Computed values

Crystal	Case	Method	Remark	Result
amorphous TiO2 surface with an OH density of 4.1 nm⁻²	tricarbonyl(trimethylenemethane)ruthenium adsorbed, cell footprint 1.46 nm²	transition-state theory on r2SCAN+rVV10	not checked against measurements; one patch of a glass that a learned potential made	Arrhenius activation energy for molecular desorption (250 °C) 0.73 eV; log10 of the frequency factor for molecular desorption in s⁻¹ at 250 °C 17.2; 150 °C rate constant for desorption as the intact molecule, as log10(k/s⁻¹) 8.5; 250 °C rate constant for desorption as the intact molecule, as log10(k/s⁻¹) 10.2; 350 °C rate constant for desorption as the intact molecule, as log10(k/s⁻¹) 11.3; 450 °C rate constant for desorption as the intact molecule, as log10(k/s⁻¹) 12.1
bare TiN(100) slab	bis(ethylcyclopentadienyl)ruthenium adsorbed on a full inhibitor layer of 3-hexyne (bound by hexyne → C6H9* + ½ H2; 2.8 per nm²), cell footprint 1.78 nm²	transition-state theory on rev-vdW-DF2//r2SCAN+rVV10	not checked against measurements; its electronic state is in doubt; with estimated vibrations	Arrhenius activation energy for molecular desorption (250 °C) 0.54 eV; 150 °C rate constant for desorption as the intact molecule, as log10(k/s⁻¹) 11.7; 250 °C rate constant for desorption as the intact molecule, as log10(k/s⁻¹) 13.0
β-Si3N4(0001) with surface group densities of 6.0 nm⁻² (OH) and 6.0 nm⁻² (NH)	dimethylbis(methylcyclopentadienyl)hafnium adsorbed, cell footprint 1.50 nm²	transition-state theory on r2SCAN+rVV10	not checked against measurements; the slab has a lower form	Arrhenius activation energy for molecular desorption (250 °C) 0.68 eV; log10 of the frequency factor for molecular desorption in s⁻¹ at 250 °C 18.0; 150 °C rate constant for desorption as the intact molecule, as log10(k/s⁻¹) 9.8; 250 °C rate constant for desorption as the intact molecule, as log10(k/s⁻¹) 11.4; 350 °C rate constant for desorption as the intact molecule, as log10(k/s⁻¹) 12.4; 450 °C rate constant for desorption as the intact molecule, as log10(k/s⁻¹) 13.1
amorphous SiO2 surface with an OH density of 4.1 nm⁻²	(cyclopentadienyl)tris(dimethylamido)hafnium adsorbed on a full inhibitor layer of 2,2,6,6-tetramethyl-3,5-heptanedione (enol) (bound by Hthd + OH* → C11H19O2* + H2O; 1.4 per nm²), less one molecule per cell,, cell footprint 1.45 nm²	transition-state theory on HSE06-D3(BJ)//r2SCAN+rVV10	not checked against measurements; one patch of a glass that a learned potential made; the slab has a lower form; with estimated vibrations	Arrhenius activation energy for molecular desorption (250 °C) 1.01 eV; 150 °C rate constant for desorption as the intact molecule, as log10(k/s⁻¹) 7.1; 250 °C rate constant for desorption as the intact molecule, as log10(k/s⁻¹) 9.4; 350 °C rate constant for desorption as the intact molecule, as log10(k/s⁻¹) 10.9
bare Mo(110)	MoOCl4 adsorbed on a full inhibitor layer of ethanol (bound by EtOH → C2H5O* + ½ H2; 5.9 per nm²), less one molecule per cell,, 1.54 nm² cell	transition-state theory on rev-vdW-DF2//r2SCAN+rVV10	not checked against measurements; the adsorbed precursor is ionized, so this holds only at about one per cell; the reference layer relaxed to a lower form; with estimated vibrations	Arrhenius activation energy for molecular desorption (400 °C) 2.28 eV; 250 °C rate constant for desorption as the intact molecule, as log10(k/s⁻¹) -5.4; 400 °C rate constant for desorption as the intact molecule, as log10(k/s⁻¹) -0.5; 550 °C rate constant for desorption as the intact molecule, as log10(k/s⁻¹) 2.6
clean (0001) facet of Ru	RuO4 adsorbed on a full inhibitor layer of ethanethiol (bound by EtSH → C2H5S* + ½ H2; 6.3 per nm²), cell footprint 1.57 nm²	transition-state theory on rev-vdW-DF2//r2SCAN+rVV10	not checked against measurements; each molecule is taken to wait as the bound ion; it binds more strongly between the inhibitors; the adsorbed precursor is ionized, so this holds only at about one per cell; with estimated vibrations	Arrhenius activation energy for molecular desorption (250 °C) 0.93 eV; 150 °C rate constant for desorption as the intact molecule, as log10(k/s⁻¹) 4.4; 250 °C rate constant for desorption as the intact molecule, as log10(k/s⁻¹) 6.5; 350 °C rate constant for desorption as the intact molecule, as log10(k/s⁻¹) 7.9
clean (110) facet of W	MoCl5 adsorbed on a full inhibitor layer of butyltrihydroxysilane (bound by Si(nBu)(OH)3 → SiC4H11O3* + ½ H2; 5.4 per nm²), less one molecule per cell,, cell footprint 1.48 nm²	transition-state theory on rev-vdW-DF2//r2SCAN+rVV10	not checked against measurements; each molecule is taken to wait as the bound ion; the adsorbed precursor is ionized, so this holds only at about one per cell; the reference layer relaxed to a lower form; with estimated vibrations	Arrhenius activation energy for molecular desorption (400 °C) 1.94 eV; 250 °C rate constant for desorption as the intact molecule, as log10(k/s⁻¹) -1.9; 400 °C rate constant for desorption as the intact molecule, as log10(k/s⁻¹) 2.3; 550 °C rate constant for desorption as the intact molecule, as log10(k/s⁻¹) 4.9
clean (111) facet of Cu	MoO2Cl2 adsorbed on a full inhibitor layer of pyridine (bound by pyridine → C5H4N* + ½ H2; 4.7 per nm²), cell footprint 1.48 nm²	transition-state theory on r2SCAN+rVV10	not checked against measurements; the adsorbed precursor is ionized, so this holds only at about one per cell; with estimated vibrations	Arrhenius activation energy for molecular desorption (400 °C) 1.10 eV; log10 of the frequency factor for molecular desorption in s⁻¹ at 400 °C 16.4; 250 °C rate constant for desorption as the intact molecule, as log10(k/s⁻¹) 5.8; 400 °C rate constant for desorption as the intact molecule, as log10(k/s⁻¹) 8.2; 550 °C rate constant for desorption as the intact molecule, as log10(k/s⁻¹) 9.7
p(2×2) asymmetric-dimer structure of clean Si(100)	B2H6 adsorbed, cell footprint 1.18 nm²	transition-state theory on r2SCAN+rVV10	-	Arrhenius activation energy for molecular desorption (250 °C) 0.35 eV; log10 of the frequency factor for molecular desorption in s⁻¹ at 250 °C 15.4; 150 °C rate constant for desorption as the intact molecule, as log10(k/s⁻¹) 11.3; 250 °C rate constant for desorption as the intact molecule, as log10(k/s⁻¹) 12.1; 350 °C rate constant for desorption as the intact molecule, as log10(k/s⁻¹) 12.6; 450 °C rate constant for desorption as the intact molecule, as log10(k/s⁻¹) 13.0
a-WO3 surface (4.1 OH nm⁻²) representing the native oxide of tungsten	trichloro(cyclopentadienyl)hafnium adsorbed, cell footprint 1.46 nm²	transition-state theory on optB88-vdW//r2SCAN+rVV10	not checked against measurements; one patch of a glass that a learned potential made	Arrhenius activation energy for molecular desorption (250 °C) 1.18 eV; 150 °C rate constant for desorption as the intact molecule, as log10(k/s⁻¹) 4.1; 250 °C rate constant for desorption as the intact molecule, as log10(k/s⁻¹) 6.8; 350 °C rate constant for desorption as the intact molecule, as log10(k/s⁻¹) 8.6; 450 °C rate constant for desorption as the intact molecule, as log10(k/s⁻¹) 9.9
amorphous Al2O3 surface with an OH density of 7.2 nm⁻²	bis(ethylbenzene)molybdenum adsorbed on a full inhibitor layer of acetylacetone (enol) (bound by Hacac + OH* → C5H7O2* + H2O; 3.6 per nm²), less one molecule per cell,, cell footprint 1.11 nm²	transition-state theory on HSE06-D3(BJ)//r2SCAN+rVV10	not checked against measurements; crowded by its periodic images; one patch of a glass that a learned potential made; the slab has a lower form; with estimated vibrations	Arrhenius activation energy for molecular desorption (250 °C) 0.69 eV; 150 °C rate constant for desorption as the intact molecule, as log10(k/s⁻¹) 10.2; 250 °C rate constant for desorption as the intact molecule, as log10(k/s⁻¹) 11.8; 350 °C rate constant for desorption as the intact molecule, as log10(k/s⁻¹) 12.8
clean C54-TiSi2(001)	butylphosphonic acid adsorbed, cell footprint 1.57 nm²	transition-state theory on rev-vdW-DF2//r2SCAN+rVV10	not checked against measurements; the slab has a lower form	Arrhenius activation energy for molecular desorption (250 °C) 2.29 eV; 150 °C rate constant for desorption as the intact molecule, as log10(k/s⁻¹) -7.1; 250 °C rate constant for desorption as the intact molecule, as log10(k/s⁻¹) -1.8; 350 °C rate constant for desorption as the intact molecule, as log10(k/s⁻¹) 1.7; 450 °C rate constant for desorption as the intact molecule, as log10(k/s⁻¹) 4.2
amorphous HfO2 surface with an OH density of 6.7 nm⁻²	tetrakis(dimethylamido)hafnium adsorbed on a full inhibitor layer of butylphosphonic acid (bound by BuPO3H2 + OH* → PC4H10O3* + H2O; 3.3 per nm²), cell footprint 1.19 nm²	transition-state theory on ωB97M-V//r2SCAN+rVV10	not checked against measurements; one patch of a glass that a learned potential made; with estimated vibrations	Arrhenius activation energy for molecular desorption (250 °C) 0.76 eV; 150 °C rate constant for desorption as the intact molecule, as log10(k/s⁻¹) 10.0; 250 °C rate constant for desorption as the intact molecule, as log10(k/s⁻¹) 11.8; 350 °C rate constant for desorption as the intact molecule, as log10(k/s⁻¹) 12.9
Cu2O(100) with 5.6 bridging OH per nm² (a model of copper's native oxide)	(1,3-cyclohexadiene)(p-cymene)ruthenium adsorbed, 1.43 nm² cell	transition-state theory on HSE06-D3(BJ)//r2SCAN+rVV10	not checked against measurements; crowded by its periodic images	Arrhenius activation energy for molecular desorption (250 °C) 1.34 eV; 150 °C rate constant for desorption as the intact molecule, as log10(k/s⁻¹) 2.3; 250 °C rate constant for desorption as the intact molecule, as log10(k/s⁻¹) 5.4; 350 °C rate constant for desorption as the intact molecule, as log10(k/s⁻¹) 7.4; 450 °C rate constant for desorption as the intact molecule, as log10(k/s⁻¹) 8.9
clean (111) facet of Pt	MoO2Cl2 adsorbed on a full inhibitor layer of 3-hexyne (bound by hexyne → C6H9* + ½ H2; 3.0 per nm²), cell footprint 1.67 nm²	transition-state theory on r2SCAN+rVV10	not checked against measurements; with estimated vibrations	Arrhenius activation energy for molecular desorption (400 °C) 0.58 eV; log10 of the frequency factor for molecular desorption in s⁻¹ at 400 °C 16.4; 250 °C rate constant for desorption as the intact molecule, as log10(k/s⁻¹) 10.8; 400 °C rate constant for desorption as the intact molecule, as log10(k/s⁻¹) 12.1; 550 °C rate constant for desorption as the intact molecule, as log10(k/s⁻¹) 12.8
bare NiAl(110) slab	bis(cyclopentadienyl)ruthenium adsorbed, cell footprint 0.92 nm²	transition-state theory on optB88-vdW//r2SCAN+rVV10	not checked against measurements	Arrhenius activation energy for molecular desorption (250 °C) 0.62 eV; 150 °C rate constant for desorption as the intact molecule, as log10(k/s⁻¹) 8.6; 250 °C rate constant for desorption as the intact molecule, as log10(k/s⁻¹) 10.1; 350 °C rate constant for desorption as the intact molecule, as log10(k/s⁻¹) 11.0; 450 °C rate constant for desorption as the intact molecule, as log10(k/s⁻¹) 11.7